First-principles data

| compound | space group | system | functional | remark | result |
|---|---|---|---|---|---|
| the gas-phase dissociation YCl2(NEtMe) → YCl2 + NEtMe | - | - | CCSD(T)//ωB97X-D3(BJ) | not checked against measurements | bond dissociation energy at 0 K 3.89 eV |
| nitrided SiO2 on the (0001) and (000-1) faces of 4H-SiC | - | C atom (bonded to 1 H at 1.10 Å and 3 Si at 1.90 to 2.15 Å; 2.2 Å from the defect's centre; 0.9 Å into the amorphous SiO2 from the interface at the Si face (0001) of 4H-SiC) at an O vacancy (charge +1; spin moment 1 μB; 2.0 Å into the amorphous SiO2 from the interface at the Si face (0001) of 4H-SiC) in a stack | PBEsol ΔSCF on HSE06 geometries | atoms' shifts narrowly missed their lab check; one small model of the interface; the mean of any spin-split line; atoms move off their sites; the carrier is trapped on other atoms nearby | C 1s binding energy shift with respect to the same atom without the defect 0.34 eV |
| acetylacetone (enol) adsorbed on GaN(10-10), with one OH on each top Ga and one H on each top N | - | intact molecule, surface coverage 1.01 nm^-2 | r2SCAN+rVV10 | - | Q_Bader(adsorbate), net 0.01 e; adsorbate-induced shift of the vacuum level -0.74 eV |
| adsorbed AlH3(N(CH3)3) on CoAl(110) with mixed Al/Co termination and a precoverage of 6.6 CO per nm² | - | A = 0.91 nm² | rev-vdW-DF2 | - | adsorbate net charge from Bader charge analysis 0.40 e; Δφ on adsorption -2.14 eV; maximum harmonic vibrational wavenumber of the adsorbate 3062 cm^-1 |
| hexagonal molybdenum monocarbide | No. 187 | vacancy-mediated migration of calcium, substitutional on the Mo site, paired with a Mo vacancy, chemical potentials limited by the elemental phases or spontaneous vacancy formation, competing compounds neglected | PBEsol on r2SCAN geometries | the same calculation in r2SCAN missed its lab check; diffusion in real samples may be far faster | activation energy for diffusion including vacancy formation in the molybdenum-rich limit 8.75 eV; activation energy for diffusion including vacancy formation in the carbon-rich limit 8.30 eV |
| baddeleyite-type hafnium(IV) oxide | - | silicon substitutional on hafnium complexed with a silicon substitutional on hafnium (SiHf–SiHf), defect charge +1, electron spin 1/2, point symmetry ~C1 | r2SCAN on HSE06 geometries | - | N↑ − N↓ summed over all Hf atoms -0.02 electrons; N↑ − N↓ summed over all O atoms 1.02 electrons; N↑ − N↓ summed over all Si atoms -0.01 electrons |
| initially clean Al(110) with 17.8 O atoms added per nm² | - | recoil ejection of O from the surface, O knocked outward at 0° to the surface normal, no atom higher, 2 O-Al bonds to the substrate, 0.90 nm² supercell at 0 K | r2SCAN+rVV10 on r2SCAN geometries | the same calculation in r2SCAN missed its lab check on differences between elements' cohesive energies | energy to remove a neutral O atom to infinity without relaxation 9.07 eV |
| cubic zirconium(IV) carbide | No. 225 | vacancy-mediated migration of iron, substituting for C, as a complex with a vacant C site | r2SCAN meta-GGA | not checked against measurements; activation energies built on it missed their lab check | 3D migration barrier 2.37 eV; E_saddle,max (solute hops) − E_min (solute–vacancy pair) 0.28 eV |
| a-SiO2/a-InGaZnO4 stack (model 2) | - | In atom (bonded to 5 O at 2.05 to 2.21 Å; 1.8 Å from the defect's centre; 1.4 Å into the amorphous InGaZnO4 from the interface) at a Ga vacancy with added H (charge -2; 1.1 Å into the amorphous InGaZnO4 from the interface) in a stack | PBEsol ΔSCF on HSE06 geometries | atoms' shifts narrowly missed their lab check; one small model of the interface; includes a wider rearrangement of the stack; atoms move off their sites | In 3d binding energy shift with respect to the same atom without the defect -1.30 eV; In 3d binding-energy shift excluding final-state screening, vs. the same atom with no defect -1.26 eV; final-state contribution to the In 3d core-level shift relative to the same atom without the defect -0.04 eV |
| MgZnO2 (Pmc2₁) containing 6.6×10²⁰ cm⁻³ Al dopants on Zn sites (Al occupancy of 3.12% of the Zn sites) | - | ordered-alloy model without spin-orbit coupling, periodic arrangement of neutral dopant atoms, undoped bulk r2SCAN cell dimensions | r2SCAN meta-GGA | the same calculation in HSE06 missed its lab check | Burstein–Moss shift ΔEBM (undoped host, rigid bands, same electron concentration) 0.760 eV; rigid-band conductivity effective mass of the pure host at the same free-electron density 0.439 m0; unscreened plasma energy of the undoped host in the rigid-band approximation at the same electron concentration 1.44 eV |
| Cu(100)-supported Nb4 cluster | - | most stable three-dimensional or standing geometry | r2SCAN+rVV10 | - | d_min(Nb-Nb) in the cluster 2.43 angstrom; shortest distance to a surface Cu atom 2.56 angstrom; cluster charge by Bader (QTAIM) partitioning 1.39 e; cluster-projected net spin moment, Hirshfeld scheme 0.0 μB; adhesion energy relative to the free cluster frozen in its supported geometry (positive = bound) 8.73 eV |
| pristine (110) face of NiAl | - | ordered monolayer of the carboxylic acid C7H6O2 (R-COOH → RCOO* + ½ H2, R = phenyl) | optB88-vdW on rev-vdW-DF2 geometries | this kind of calculation missed its lab check | energetically most favourable coverage on a per-molecule basis, of 3.46 and 4.33 4.33 molecules/nm² |
| excess chlorine atom in a-W2N | - | averaged over cells | r2SCAN meta-GGA | not checked against measurements; the glass itself settled at a site, which makes this unsure; a cell of the glass isn't fully settled; the settled glass's own saddles weren't calculated, which makes the barrier unsure; a most stable site has a host atom moved to another place, and a lower one may have been missed; an unconverged hop may be higher; the glass itself settled at a saddle, which makes this unsure; leaves out a cell with no converged saddle; a learned potential made the glass | zero-point vibrational correction to Ea for diffusion 0.00 eV |
| 4H-SiC(0001), with one OH on each top Si atom | - | reaction O-H* + TiCl4 → O-TiCl3* + HCl (first ligand exchange), 0.98 nm² cell | r2SCAN+rVV10 | on the hexagonally stacked one of this polytype's two terraces; charges from the smooth valence density | q_Bader(reacting O) at the TS -1.46 e; q_Bader(reacting H) at the TS 0.60 e; q_Bader(reacting Ti) at the TS 2.15 e; q_Bader(reacting Cl) at the TS -0.63 e |
| Rh(acac)(CO)2 adsorbed on Rh(211) precovered with 1.7 acac per nm² | - | 1.78 nm² cell, acac: acetylacetonate | r2SCAN+rVV10//rev-vdW-DF2 | the same calculation in rev-vdW-DF2 missed its lab check on clean surfaces; the slab's lower magnetic state isn't used | Ead (negative = bound) -3.62 eV |
| wet-etch step in which aqueous HF2⁻ breaks the Si-O bond of the SiO2 cluster model Si(OSiH3)(OH)2-OSiH3 | - | with 1 more explicit water and 1 M etchant, adduct-forming associative path | PBE0-D3(BJ)/SMD//B3LYP-D4 | this method missed its lab check; with so few waters the separated reactants lie too high, so the etchant seems too reactive | G_rel of the reactant complex (RC) at 25 °C, with the infinitely separated reactants set to zero 5.0 kJ mol⁻¹; ΔG of TS1 for Si-F bond formation at 25 °C with respect to the separate reactants 47.8 kJ mol⁻¹; ΔG of the adduct intermediate with respect to the separate reactants at 25 °C 33.5 kJ mol⁻¹; Gibbs energy of the Si–O cleavage/H-transfer transition state TS2 at 25 °C relative to the reactants at infinite separation 42.0 kJ mol⁻¹; Gibbs free energy change from the separated reactants to the product complex at 25 °C 11.7 kJ mol⁻¹ |
| clean (110) surface of rutile-phase GeO2 following HBr adsorption to a coverage of 8.4 molecules/nm² | - | removal of one surface atom as H2O(g), cell area 1.07 nm² | rev-vdW-DF2//r2SCAN+rVV10 | not checked against measurements; a rebuilt layer, which a real surface needn't reach; an upper bound; sensitive to the slab's thickness | E_rem, lowest value among the sites found, any ligands sourced from the surface 0.98 eV |
| bare TiN(100) | - | reaction SiH3(NiPr2) → SiH3* + NiPr2* (dissociative adsorption), 1.16 nm² cell | rev-vdW-DF2//r2SCAN+rVV10 | r2SCAN+rVV10 missed its lab check on barriers; its electronic state is in doubt | forward reaction barrier from the adsorbed state 1.27 eV; ΔETS with reactants at infinite separation as reference -0.07 eV; activation energy for the back reaction 0.01 eV; overall reaction barrier, maximum energy rise from any state to a subsequent state 1.27 eV |
| H-terminated Si(110) surface, one H atop each top Si atom, after I substitution of 4.8 H nm⁻² | - | removal of one surface atom as SiI(g), cell area 1.25 nm² | RPBE//r2SCAN+rVV10 | not checked against measurements; an upper bound | E_rem, lowest value among the sites found, any ligands sourced from the surface 3.64 eV |
| α-cristobalite SiO2(101) with 4.9 single silanols per nm² | - | band of the bend of CH bonded to two C and Ru (the 5th highest in wavenumber of 6 such; 2 modes per cell) at the reacting site after the step O-H* + RuCpEt(CO)2 → O-Ru(C5H5)(CO)2* + C2H6, 1.6 nm² cell | DFT (PBEsol) | such values missed their lab check in r2SCAN+rVV10; the product may have lower forms | ω_harm (intensity-weighted mean) 921 cm^-1 |
| beta-gallium sesquioxide | No. 12 | calcium substitutional on gallium complexed with a lithium substitutional on gallium (CaGa–LiGa), charge 0, spin 1/2, on the Ga site with 4 O at a mean 1.84 Å and the Ga site with 6 O at a mean 2.00 Å, about C1 symmetry, nucleus: Ga with 5 O at 1.87 to 2.04 Å, 3.95 Å from the atom with the most spin | r2SCAN on HSE06 geometries | the isotropic part lacks core polarization; in a test radical the isotropic part was over 25% off the all-electron value | ⁶⁹Ga isotropic hyperfine coupling -6.84 MHz; ⁶⁹Ga anisotropic hyperfine parameter b (A∥ = a + 2b) 0.41 MHz |
| an intermediate of the gas-phase ligand exchange GaH(CH3)2 + BH3 → GaH2(CH3) + BH2CH3 | - | singlet, with both the old and the new bonds | PBE0-D3(BJ)//ωB97X-D3(BJ) | not checked against measurements | ΔH(298 K) relative to separated reactants -125.2 kJ mol⁻¹ |
| adsorbate-free Ru(0001) | - | C atom (bonded to H, O and 2 C; C-O 1.43 Å, C-C 1.51 to 1.52 Å; one of 3 alike) of intact adsorbed Hf(OiPr)4, coverage = 0.63/nm2 | r2SCAN on r2SCAN+rVV10 geometries | - | ground-state QTAIM charge of C 0.56 e; q_Bader(C) with the core hole (hole charge included) -0.57 e; change in adsorbate Bader electron population from the ground state to the core-hole state (overestimates electron transfer) 0.50; peak-to-peak variation of the initial-state carbon 1s shift among like atoms 0.19 eV |
| monoclinic HfO2(001) on amorphous SiO2 | - | O atom (bonded to 3 Hf at 2.02 to 2.07 Å; 2.3 Å from the defect's centre; 6.0 Å into the monoclinic HfO2 from the interface) at interstitial H (charge -1; 4.5 Å into the monoclinic HfO2 from the interface) in a stack | HSE06 ΔSCF | atoms' shifts narrowly missed their lab check; one small model of the interface | O 1s core-electron binding energy (CEBE) minus its mean inside the monoclinic HfO2 without the defect -0.45 eV |